First-principles data

## CdHgZn3Te5 (space group R3m), (11-20) surface, 4.4 Å film
r²SCAN results
calculated minimum direct band gap: 2.298 eV

## (1 0 0)-oriented ZrAg2 surface (space group I4/mmm), 3.5 Å thin film
LDA results
remark: doubtful: it includes the strain energy of another functional's geometry
specific surface energy: 2.04 J m⁻²

## B4AsP3 (space group P-43m)
MACE-MPA-0 (machine-learned potential) results
aggregate compressional wave velocity VP: 9.251 km s⁻¹
shear sound speed (polycrystalline): 5.282 km s⁻¹
Debye temperature from elastic wave velocities: 760.1 K

## Zr2IrCo (space group Cmcm)
r²SCAN results
bulk modulus B0: 174 GPa

## (0 1 0)-oriented PtSeTe surface (space group P21/m), 7.8 Å thin film
GGA-PBEsol results
density of states within about 0.2 eV of the Fermi energy: 0.613 states/eV per atom

## Co3Ni3Cu (space group P63/m)
r2SCAN+rVV10 results
calculated band gap: 0.00 eV

## (1 0 0)-oriented PtNi2Cu5 surface (space group I4/mmm), 5.4 Å thin film
r²SCAN results
density of states within about 0.2 eV of the Fermi energy: 0.677 states/eV per atom
spin polarisation in the vicinity of the Fermi level: -56.25 %
highest spin moment of any atom: 0.608 μ_B

## Mg2NdSi2 (space group P4/mmm)
SevenNet-0 (machine-learned potential) results
V/N: 21.1 Å³ per atom

## delafossite LaCuO2 (space group R-3m), molybdenum incorporated on the lanthanum sublattice (MoLa), 1 out of 13
GGA-PBEsol results
a: 3.774 Å
length of lattice vector c: 16.74 Å
average distance from the dopant site to its 6 nearest neighbors: 2.150 Å
ΔV_atom/V_atom: -2.644 %

## Pb4SnSe3Te2 (space group I4mm)
HSE results
calculated band gap: 0.79 eV

## SrPd2Al (space group R-3m), calcium incorporated on the strontium sublattice (CaSr), 1 out of 8
r²SCAN results
substitutional energy: 0.07 eV

## Rb4Al3InBi4H4 (space group P3m1)
r²SCAN results
ΔHf: -0.36 eV atom⁻¹

## pyrite-type PtP2, neutral missing platinum atom (VPt), 24 atoms per supercell
r²SCAN results
mean radial displacement of the defect's first coordination shell (positive outward): -0.053 Å
largest displacement magnitude among host-lattice atoms: 0.057 Å

## Ba3O2 (space group I41md), (110) surface, 5.5 Å film
TM results
work function Φ: 2.35 eV

## Ca2S (space group R-3m)
r²SCAN results
a: 3.989 Å
length of lattice vector c: 39.32 Å

## ZnN6 (space group P1), neutral missing zinc atom (VZn), 28 atoms per supercell
r2SCAN+D3(BJ)-ATM results
total spin moment per cell: 2 μ_B
highest spin moment of any atom: 0.160 μ_B

## Ba2PtAuAl4 (space group Amm2), (010) surface, 10.7 Å film
GGA-PBEsol results
specific surface energy: 1.13 J m⁻²

## La8SbP3Te4 (space group R-3m)
GGA-PBEsol results
density of states within about 0.4 eV of the Fermi energy: 0.424 states/eV per atom

## Cd5SeS2Te2 (space group Cm)
GGA-PBEsol results
remark: doubtful: the gap is so narrow that the bands may be inverted
conduction-band effective mass: 0.05 m_e

## InRhCu10 (space group Cm)
LDA results
calculated band gap: 0.00 eV

## Sn2PtSe6 (space group C2/m)
r²SCAN results
calculated band gap: 0.74 eV

## (1 1 0)-oriented ScTa4Fe5 surface (space group P4/mmm), 6.4 Å thin film
GGA-PBEsol results
density of states within about 0.2 eV of the Fermi energy: 0.942 states/eV per atom
highest spin moment of any atom: 0.000 μ_B

## Sc4SnBiN2 (space group P-6m2)
HSE results
density of states within about 0.2 eV of the Fermi energy: 0.385 states/eV per atom

## Y8As3PS4 (space group R-3m), neutral missing sulfur atom (VS) (site 2 of 2), 32-atom cell, chemical potentials of the pure elements
HSE results
remark: doubtful: it includes the strain energy of another functional's geometry
E_f: 4.59 eV